First-principles data

At the r2SCAN+rVV10 level, C5H12ClN3O2 (P2_1) shows a nearest neighbours (H–N) of 1.01 Å, a nearest neighbours (C–H) of 1.09 Å, a nearest neighbours (C–O) of 1.24 Å and a nearest neighbours (H–Cl) of 2.11 Å.
According to r2SCAN, Ga2Fe3La (P6/mmm) has a nearest neighbours (Fe–Fe) of 2.53 Å, a nearest neighbours (Fe–Ga) of 2.54 Å, a nearest neighbours (La–Fe) of 2.79 Å and a nearest neighbours (La–Ga) of 3.13 Å.
According to r2SCAN, Ga5Pd3Ba2 (Ibam) has a nearest neighbours (Pd–Ga) of 2.57 Å and a nearest neighbours (Ba–Pd) of 3.34 Å.
According to r2SCAN, VTlK2O4 (Pmmn) has a nearest neighbours (V–O) of 1.70 Å, a nearest neighbours (Tl–O) of 2.41 Å and a nearest neighbours (K–O) of 2.70 Å.
According to r2SCAN, ZnTi(BO3)2 (P21/c) has a nearest neighbours (B–O) of 1.36 Å, a nearest neighbours (Ti–O) of 1.95 Å and a nearest neighbours (Zn–O) of 2.07 Å.
According to r2SCAN, CoMoTi2 (P4/mmm) has a nearest neighbours (Ti–Co) of 2.66 Å and a nearest neighbours (Ti–Mo) of 2.66 Å.
According to r2SCAN, ZnCoSb (F-43m) has a nearest neighbours (Co–Sb) of 2.53 Å and a nearest neighbours (Co–Zn) of 2.53 Å.
According to r2SCAN, AlAcIO6 (P312) has a nearest neighbours (Al–O) of 1.92 Å, a nearest neighbours (I–O) of 2.00 Å and a nearest neighbours (Ac–O) of 2.55 Å.
At the r2SCAN level, Eu2GeO5 (C2/c) shows a nearest neighbours (Ge–O) of 1.74 Å and a nearest neighbours (Eu–O) of 2.26 Å.
At the r2SCAN+rVV10 level, AcSrTlBr6 (P-31c) shows a nearest neighbours (Ac–Br) of 3.04 Å, a nearest neighbours (Sr–Br) of 3.04 Å and a nearest neighbours (Tl–Br) of 3.30 Å.
According to r2SCAN, NpNa2Rb3F9 (P-3m1) has a nearest neighbours (Np–F) of 2.16 Å, a nearest neighbours (Na–F) of 2.20 Å and a nearest neighbours (Rb–F) of 2.70 Å.
At the r2SCAN level, Al6CuSi2 (P-62m) shows a nearest neighbours (Cu–Al) of 2.49 Å and a nearest neighbours (Al–Si) of 2.51 Å.
At the r2SCAN+U+rVV10 level, Mn2PbRb3Br9 (P-3m1) shows a nearest neighbours (Mn–Br) of 2.64 Å, a nearest neighbours (Pb–Br) of 2.93 Å and a nearest neighbours (Rb–Br) of 3.79 Å.
At the r2SCAN+rVV10 level, TiP2Se6 (Fdd2) shows a nearest neighbours (P–Se) of 2.17 Å and a nearest neighbours (Ti–Se) of 2.56 Å.
At the r2SCAN level, Sn6In5 (C2/m) shows a nearest neighbours (In–Sn) of 3.08 Å.
According to r2SCAN, TiHf2ScN4 (P2/m) has a nearest neighbours (Hf–N) of 2.22 Å, a nearest neighbours (Ti–N) of 2.22 Å and a nearest neighbours (Sc–N) of 2.23 Å.